Computed values

Within DFT-r2SCAN, a (010) slab of orthorhombic PdGe (7.0 Å film) is found to have a workfunction of 4.52 eV.
A (110) slab of tetragonal TaNbW3 (#107) (6.8 Å film) was studied in DFT-PBE, where its near-Fermi-level density of states (DOS, window half-width ≈ 0.2 eV) equals 1.069 states/eV per atom.
Within HSE06@PBE, a 2D form of 3R-MoS2 (#160) (1 layer) (remark: doubtful: the step to a band edge, which was taken from another method's bands, may not hold here) is found to have a calculated electronic band gap of 2.44 eV.
A (111) slab of vacancy-ordered double perovskite Rb2PdCl6 (17.1 Å film) was studied in SCAN, where its calculated minimum vertical band gap equals 1.605 eV.
Within DFT-r2SCAN, a neutral Rb vacancy in CsRbClI (P4mm) (32-atom cell, from the pure elements) is found to have an energy of formation of 4.70 eV.
cubic GeC7 (#215) was studied in MACE-MPA-0 (machine-learned potential), where its volume equals 7.1 Å³/atom.
Ti incorporated on the In sublattice in rhombohedral InGaAl2O6 (#146) (1 in 4) was studied in DFT-PBE, where its calculated largest eigenvalue gap in the neighborhood of the Fermi level equals 3.271 eV and its calculated occupied-unoccupied gap equals 0.000 eV.
Within SevenNet-0+D3(BJ) (machine-learned potential), α-InI3O9 is found to have an E_form of -0.78 eV per atom.